Simulation summary

With r2SCAN+rVV10 with HSE06 band edges, we obtain for the PbTe(110) [Fm-3m]/CaCN2(01-12) [R-3m] interface a VBO (PbTe − CaCN2) of 1.22 eV and a CBO (PbTe − CaCN2) of -3.25 eV.
Calculations on Fm-3m Ag(110) on Fdd2 Ba3P4(010) with r2SCAN+rVV10 yield a smallest cross-interface atomic separation of 2.45 angstrom and an interface dipole potential step ΔV of 1.59 eV.
Calculations on TiN(100) [Fm-3m] on top of RbI(100) [Fm-3m] with r2SCAN+rVV10 (remark: this method failed a lab check: work of separation) yield a work of separation W_sep of 0.328 J m⁻².
Calculations on a vertical ZrSe2/BiClTe heterostructure of monolayers with r2SCAN+rVV10 with HSE06 band edges (remark: this method failed a lab check: barrier for holes) yield a VBO (BiClTe − ZrSe2) of -0.0315 eV.
Calculations on the Ga0.9375In0.0625As/Ga0.4375Al0.5625As interface, pseudomorphic on GaAs(001) with HSE06 with spin–orbit coupling yield a CBO (Ga0.4375Al0.5625As − Ga0.9375In0.0625As) of 0.409 eV, a VBO (Ga0.9375In0.0625As − Ga0.4375Al0.5625As) of 0.355 eV, a calculated energy gap of Ga0.9375In0.0625As of 1.19 eV and a calculated energy gap of Ga0.4375Al0.5625As of 1.96 eV.
Calculations on Ni3Sn4(100) [C2/m] on top of CaPtO3(011) [Cmcm] with r2SCAN+rVV10 (remark: this method failed a lab check: work of separation) yield a work of separation W_sep of 2.54 J m⁻².
Calculations on Pt2Te3(0001) [R-3m] on top of BeTe(110) [F-43m] with r2SCAN+rVV10 (remark: this method failed a lab check: work of separation) yield a work of separation W_sep of 0.205 J m⁻².
Calculations on the Nb2O5(100) [C2/c]/GeS(100) [Pnma] interface with r2SCAN+rVV10 with HSE06 band edges yield a VBO (Nb2O5 − GeS) of -3.75 eV and a CBO (Nb2O5 − GeS) of -1.33 eV.
Calculations on the Zn(10-10)/ML MoSSe (S side down) junction with r2SCAN+rVV10 yield a ΔE_vac on adding the sheet of -0.317 eV.
With r2SCAN+rVV10 with HSE06 band edges, we obtain for the CaS(100) [Fm-3m]/CsPbCl3(100) [Pm-3m] interface a VBO (CaS − CsPbCl3) of -0.730 eV and a CBO (CaS − CsPbCl3) of 1.11 eV.
Calculations on an In contact on AlSb(110) with r2SCAN with HSE06 band edges (remark: this method failed a lab check: a barrier's change between two contacts on one III–V crystal; this method failed a lab check: a barrier's change between two nitrides or other such compounds on Si or Ge) yield a Schottky barrier Φ_n of 1.13 eV and a Schottky barrier Φ_p of 0.446 eV.
With r2SCAN+rVV10 with HSE06 band edges, we obtain for TaB(010) [Cmcm] on a Te2SO7(010) [Pmn2_1] substrate (remark: this method failed a lab check: a barrier's change between two metals on one substrate) a Schottky barrier Φ_n of 2.07 eV and a Schottky barrier Φ_p of 2.75 eV.
Calculations on I41/amd WB(001) on I41/amd YSi2(001) with r2SCAN+rVV10 yield a work of separation W_sep of 2.95 J m⁻², a smallest cross-interface atomic separation of 2.02 angstrom and an interfacial contact potential of 0.137 eV.
Calculations on Pb(100) [Fm-3m] on top of NiSi2(110) [Fm-3m] with r2SCAN+rVV10 yield a work of separation W_sep of 1.31 J m⁻², a smallest cross-interface atomic separation of 2.76 angstrom and an interfacial contact potential of -0.895 eV.
Calculations on TbAs(100) [Fm-3m] on a BaCu2Se2(100) [Pnma] substrate with r2SCAN+rVV10 with HSE06 band edges (remark: this method failed a lab check: a barrier's change between two metals on one substrate; 4f levels left out) yield a Schottky barrier Φ_n of 0.780 eV and a Schottky barrier Φ_p of 0.910 eV.
With r2SCAN+rVV10, we obtain for C(110) [Fd-3m] on top of NbFeSb(110) [F-43m], lattice match 2 a smallest cross-interface atomic separation of 2.05 angstrom.
With dielectric-dependent PBE0, we obtain for amorphous Nb0.7Ti0.3O2.35 on 4H-SiC (remark: a learned potential made the glass) a calculated insulator band gap of 5.31 eV.
With r2SCAN+rVV10 with HSE06 band edges, we obtain for the BaAu2O4(112) [I4_1/a]/ZnS(110) [F-43m] interface a VBO (BaAu2O4 − ZnS) of -0.345 eV and a CBO (BaAu2O4 − ZnS) of -0.743 eV.
With r2SCAN+rVV10, we obtain for a vertical W0.75Mo0.25S2/HfSe2 heterostructure of monolayers an E_b of 15.6 meV Å⁻², a vertical distance between the layers of 3.44 angstrom and a potential step due to the interface dipole of -0.0243 eV.
Calculations on S-doped Al at 850 K with r²SCAN yield a ΔG_seg (bulk → GB) of -1.03 eV, a ΔE_seg (deepest site) of -1.35 eV and a misfit volume ΔV of 6.94 Å³.
With derived from HSE06 and from an estimate of the branch point (r2SCAN), we obtain for Ga3O3(PO4) in No. 160 a shifted branch-point energy relative to the conduction band minimum of -1.185 eV.
With r2SCAN+rVV10 with HSE06 band edges, we obtain for the MgH2(100) [P4_2/mnm]/AgScO2(01-12) [R-3m] interface a VBO (MgH2 − AgScO2) of -0.604 eV and a CBO (MgH2 − AgScO2) of 0.754 eV.
Calculations on the β-Al1.25In0.25Ga0.5O3/β-Ga1.5Al0.5O3 interface, pseudomorphic on β-Ga1.5Al0.5O3(010) with a dielectric-dependent hybrid with spin–orbit coupling (remark: this method failed a lab check: barrier for holes) yield a VBO (β-Al1.25In0.25Ga0.5O3 − β-Ga1.5Al0.5O3) of -0.186 eV.
With r2SCAN+rVV10, we obtain for Pnma PtGe(101) on P-3m1 SrZn2As2(0001) (remark: this method failed a lab check: work of separation) a work of separation W_sep of 1.43 J m⁻².
Calculations on Nb7B6C3 in No. 65 with r²SCAN yield a crystallographic density D_x of 7.39 g/cm3, a formation energy ΔE_cp relative to the most competing phases of 0 meV atom⁻¹, a cohesive energy of 7.33 eV per atom and an electronic DOS g(E_F) of 0.18 per eV per atom.
Calculations on Na(110) [Im-3m] on top of TaP(101) [I4_1md], lattice match 2 with r2SCAN+rVV10 yield a work of separation W_sep of 1.82 J m⁻², a smallest cross-interface atomic separation of 2.70 angstrom and an interfacial contact potential of -2.67 eV.
With r2SCAN+rVV10 with HSE06 band edges, we obtain for MoTe2(001) [P2_1/m] on a RbNdO2(0001) [R-3m] substrate (remark: this method failed a lab check: a barrier's change between two metals on one substrate; 4f levels left out) a Schottky barrier Φ_n of 4.07 eV and a Schottky barrier Φ_p of 0.721 eV.
With r2SCAN+rVV10, we obtain for CaMg2As2(0001) [P-3m1] on top of SnTe(111) [Fm-3m] a work of separation W_sep of 0.702 J m⁻², a smallest cross-interface atomic separation of 2.92 angstrom and an interface dipole potential step ΔV of -0.508 eV.
Calculations on Ag(110) [Fm-3m] on a SrS2(100) [I4/mcm] substrate, lattice match 3 with r2SCAN+rVV10 with HSE06 band edges (remark: this method failed a lab check: a barrier's change between two metals on one substrate) yield a Schottky barrier Φ_n of 1.32 eV and a Schottky barrier Φ_p of 1.06 eV.
Calculations on Tb(0001) [P6_3/mmc] on top of Mo(110) [Im-3m] with r2SCAN+rVV10 yield a work of separation W_sep of 3.53 J m⁻², a smallest cross-interface atomic separation of 2.77 angstrom and an interfacial contact potential of -1.32 eV.
With a fit to the RPA's screening (on r2SCAN's bands), we obtain for gamma-yttrium disilicate in No. 14 an inverse screening radius of 1.41 Å⁻¹.
With r2SCAN+rVV10 with HSE06 band edges, we obtain for Fm-3m Xe(111) on R-3m Sr3V2O8(0001) a VBO (Xe − Sr3V2O8) of -2.48 eV and a CBO (Xe − Sr3V2O8) of -0.743 eV.